- MnSn2 (space group I4/mcm): r2SCAN with spin-orbit coupling in second variation r2SCAN orbital moment on the atom with the largest magnetic moment 0.018 μB
- hexagonal Ca6MnN5 (space group P6_3/mcm, no. 193): DFT (r2SCAN) density 2.98 g/cc, energy relative to the most stable decomposition products -19 meV atom⁻¹, E_coh per atom 4.33 eV/atom
- triclinic Ba10Cu5O17 (space group P-1, no. 2): DFT (r2SCAN) computed E_gap 0.00 eV
- monoclinic BeWO4 (space group P2/c, no. 13): GW (G0W0@HSE06) computed E_gap 5.72 eV
- monoclinic ordered CuGaTe1.5S0.5 (space group C2, no. 5), (101) facet: r2SCAN+rVV10 surface formation energy 0.53 J m-2
- hexagonal AuScO2 (space group P6_3/mmc, no. 194): DFT (r2SCAN) G-modulus 44 GPa, E 121 GPa
- monoclinic ZnBe2Te3 (space group Cc, no. 9), light: lamp, lifetime: 1, gap: HSE06, bands: semilocal, shift: -0.24: a photovoltaic cell's simulation (drift-diffusion from r2SCAN and HSE06, with an input set by hand) (remark: with an input set by hand) power conversion efficiency under lamp illumination 0.86 %, open-circuit photovoltage under lamp light 1.04 V, I_sc per watt of incident lamp light 11 mA/W, FF under lamp light 73 %
- double perovskite Ba2MnMoO6 (space group Fm-3m, no. 225), double counting: following, kelvin: 600: PBEsol+DMFT at 600 K, paramagnetic DMFT-calculated electronic gap of the paramagnet 1.5 eV, largest long-time local moment (z component, paramagnetic DMFT) 4.78 μB, largest unscreened (instantaneous) local moment along one axis within DMFT 4.81 μB
- orthorhombic Cs2WS4 (space group Pnma, no. 62): r2SCAN+rVV10 density 4.16 g/cc, energy relative to the most stable decomposition products -134 meV atom⁻¹, E_coh per atom 4.40 eV/atom
- rhombohedral ordered Hg0.5Cd0.5Te (space group R3m, no. 160): r2SCAN+rVV10 ΔE_f -0.34 eV/atom
- monoclinic Ba2AuIn3 (space group Cm, no. 8): DFT (r2SCAN) cell volume per atom 31.1 A^3/atom
- triclinic Y2CuGe4O12 (space group P-1, no. 2): r2SCAN+U+rVV10 density 4.85 g/cc, energy relative to the most stable decomposition products 49 meV atom⁻¹
- cubic antiperovskite Ba3AsN: DFT (r2SCAN) cell volume per atom 31.7 A^3/atom
- orthorhombic InO(OH) (space group Pmn2_1, no. 31): r2SCAN+rVV10 ΔE_f -1.63 eV/atom
- GaAl2N3 (space group Cmc21): DFT (r2SCAN) ΔE_f -1.30 eV/atom
- tetragonal DyPd15Sn4 (space group P4/mmm, no. 123): DFT (r2SCAN) (remark: 4f moments left out) total magnetic moment per atom 0.00 μB per atom